{"formula": "alpha-quartz SiO2", "sg": "P3221", "case": "Al on Si's site next to interstitial H, net spin 1 μB at charge -1 and 0 μB at charge -2", "xc": "HISS", "remark": "one charge is never the lowest (negative U); the pair isn't bound at some charges; one vibration describes it poorly; such barriers missed their lab check, and real ones can be far lower", "electron capture barrier E_b (classical, CCD, initial charge state q = -1) [eV]": 0.07, "E_b (Marcus), electron capture, q = -1 [eV]": 0.02, "hole capture barrier from Marcus theory (initial charge state -2) [eV]": 1.39}
{"formula": "zinc-blende ZnS", "sg": "F-43m", "case": "Ni on Zn's site, net spin 2 μB at charge 0 and 1 μB at charge -1", "xc": "HISS", "remark": "such barriers missed their lab check, and real ones can be far lower", "electron capture barrier E_b (classical, CCD, initial charge state q = 0) [eV]": 1.17, "E_b (Marcus), electron capture, q = 0 [eV]": 1.11}